Within PBEsol on HSE06 geometries, Sn on Hf's site next to interstitial N in monoclinic HfO2 [P21/c] (charge +2, spin 1/2, about C1 symmetry, nucleus: Hf with 7 O at 2.06 to 2.27 Å and 1 N at 2.38 Å, 2.38 Å from the atom with the most spin) (remark: the isotropic part lacks core polarization) is found to have a ¹⁷⁷Hf Fermi contact hyperfine interaction of -6.95 MHz and a ¹⁷⁷Hf dipolar HFC A<sub>dip</sub> (A∥ = A<sub>iso</sub> + 2A_dip) of -0.51 MHz.